Compound; Space group; Method; Remark; Bulk elastic modulus [GPa]
Ba2PtO4; Pbam; vdW-DF-cx; -; 98
Ti3Ge (titanium germanide); Pm-3n; DFT-PBEsol; -; 135
BaPtCd3 intermetallic; I4mm; SevenNet-l3i5 (machine-learned potential); -; 44
InGa3BP5; R3m; MACE-MPA-0 (machine-learned potential); -; 76
tristrontium aluminate; I4/mmm; DFT-PBEsol; -; 131
InAl4Sb5; I-4m2; MACE-MPA-0 (machine-learned potential); -; 50
Ba2HfS2Se2; I4/mmm; SG4; -; 59
ScHfIrCu intermetallic; F-43m; DFT-PBEsol; -; 160
Sc2GeTe; P63/mmc; PET-OMat-S (machine-learned potential); -; 65
MnPd2PtO6 (manganese palladium platinum oxide); Cmmm; MACE-MPA-0 (machine-learned potential); doubtful: the cell is unstable against strain in DFT; 165
Au2PtIn; I4/mmm; PET-MAD-S 1.6 (machine-learned potential); -; 128
HgMg3Te3Se; R3m; DFT-PBEsol; -; 38